First-principles data

formula  space group  functional  average nearest-neighbor distance at the 6-coordinate Ge site [Å]
monoclinic GeO<sub>2</sub>  C2/m  r²SCAN  1.898
Cd4GeSiO8  P2/m  r²SCAN  1.931
monoclinic GeWSSe<sub>3</sub>  Pm  r²SCAN+rVV10  2.592
monoclinic Sr<sub>2</sub>GeS<sub>3</sub>  C2/c  HSE06  2.910
monoclinic Ge<sub>2</sub>Sb<sub>2</sub>Te<sub>3</sub>S<sub>2</sub>  Cm  r²SCAN  2.965
monoclinic Ge<sub>3</sub>Sn<sub>3</sub>Se<sub>5</sub>Te  C2/m  r²SCAN  2.946
PbGe5Se8  C2/m  r²SCAN+rVV10  2.724
monoclinic W<sub>4</sub>GeC  P2/c  r²SCAN  2.680
monoclinic Mg<sub>2</sub>Ge<sub>3</sub>ZnS<sub>6</sub>  P2/m  r²SCAN  2.636
monoclinic Pb<sub>2</sub>Ge<sub>3</sub>HgTe<sub>6</sub>  C2/m  r²SCAN  3.006